{"compound": "GeCAs2O", "space_group": "#9", "method": "DFT-PBEsol", "average distance between each C atom and its closest neighbour [Å]": 1.363}